{"compound": "CoRhCaP2", "space_group": "I-4m2, tetragonal", "system": "(100) surface, t_film = 3.9 Å", "method": "PBEsol", "work function [eV]": 4.0}
{"compound": "IrRu5", "space_group": "P-62m, hexagonal", "system": "(10-10) surface, t_film = 16.2 Å", "method": "PBEsol", "work function [eV]": 4.5}
{"compound": "half-Heusler CoNbGe", "system": "(110) surface, t_film = 6.0 Å", "method": "r2SCAN+rVV10", "work function [eV]": 4.4}
{"compound": "Hf2Ti2Se5Te3", "space_group": "Pm", "system": "sheet, 2 layers", "method": "r2SCAN", "work function [eV]": 5.1}
{"compound": "Ni5Mn", "system": "slab cut parallel to the (10-10) plane, film thickness ca. 7 Å, Miller–Bravais indices {11-20} in the underlying hexagonal lattice", "method": "vdW-DF-cx", "work function [eV]": 4.3}
{"compound": "PdRhLaP2", "space_group": "P4/nmm, tetragonal", "system": "(100) surface, t_film = 8.4 Å", "method": "PBEsol", "work function [eV]": 4.1}
{"compound": "CaZn2GaAl", "space_group": "Imm2", "system": "(100) surface, 12.2 Å film", "method": "HSE06", "work function [eV]": 4.0}
{"compound": "Zr2AgIn", "space_group": "P4/mmm", "system": "(110) surface, 6.6 Å film", "method": "r2SCAN+rVV10", "work function [eV]": 4.0}
{"compound": "Hf5C4N", "space_group": "C2/m, monoclinic", "system": "(100) surface, t_film = 14.1 Å", "method": "HSE06", "work function [eV]": 4.1}
{"compound": "Si2C (disilicon carbide)", "space_group": "P2/m, monoclinic", "system": "(010) surface, t_film = 7.7 Å", "method": "HSE06", "work function [eV]": 4.6}
{"compound": "Nb2B3", "space_group": "Cmcm, orthorhombic", "system": "(001) surface, t_film = 6.2 Å", "method": "r2SCAN+SOC", "work function [eV]": 4.3}
{"compound": "Pd4RuSc5", "space_group": "P4/mmm, tetragonal", "system": "(110) surface, t_film = 4.6 Å", "method": "HSE03", "work function [eV]": 3.5}
{"compound": "CaMgIn", "space_group": "P4/nmm", "system": "(100) surface, 17.8 Å film", "method": "PBEsol", "work function [eV]": 3.3}
{"compound": "Zr2Hf3Se10", "system": "vanadium replacing zirconium in a sheet, site fraction 1/4", "method": "r2SCAN+D3(BJ)-ATM", "remark": "doubtful", "work function [eV]": 5.9}
{"compound": "TaPd2Zn", "space_group": "P4/mmm", "system": "(110) surface, 6.0 Å film", "method": "mBEEF", "work function [eV]": 4.4}
{"compound": "Ga3Ag3Mg", "space_group": "R-3, rhombohedral", "system": "(0001) surface, t_film = 10.4 Å", "method": "OFR2", "work function [eV]": 4.4}